formula	space group	case	method	result
Ir2Sn3 intermetallic	C2/c	(010) surface, 12.0-Å-thick slab	r²SCAN	electronic DOS in a window of about ±0.2 eV centered on the Fermi energy 0.345 states/eV per atom
BeZn2STe2	P6_3mc	-	SOGGA	elastic modulus C13 34.71 GPa; elastic modulus C33 133.2 GPa; elastic modulus C44 23.10 GPa; Hill-averaged Poisson ratio 0.293; longitudinal wave velocity of the polycrystalline aggregate 4.408 km/s; polycrystalline transverse sound velocity 2.384 km/s